{"formula": "RbHgBr3", "sg": "C2/m", "case": "(001) surface, 10.2 Å film", "xc": "HSE06", "computed smallest direct gap [eV]": 3.718}
{"formula": "monoclinic B₃V", "sg": "C2/m, monoclinic", "xc": "PBEsol", "θD from the mean sound velocity [K]": 1230}
{"formula": "tetragonal C₃Ge₅", "sg": "I4̄2m, tetragonal", "xc": "r2SCAN", "mean atomic volume [Å³ per atom]": 14.3}
{"formula": "monoclinic GeO₂(001) surface", "sg": "C2/m, monoclinic", "case": "10.6 Å film", "xc": "r2SCAN+rVV10", "ionization potential [eV]": 8.74}